Q: What does ωB97X-D3(BJ) give for the reactant complex of the gas-phase protolysis In(CH3)Cl2 + HCl → InCl3 + CH4 (singlet)?
A: The In-C distance (bond that the reaction breaks) is 2.11 Å, the In-C Mayer bond order (bond that the reaction breaks) is 1.09, the H-Cl distance (bond that the reaction breaks) is 1.29 Å, the H-Cl Mayer bond order (bond that the reaction breaks) is 0.92, the In-Cl distance (bond that the reaction forms) is 2.82 Å and the In-Cl Mayer bond order (bond that the reaction forms) is 0.27.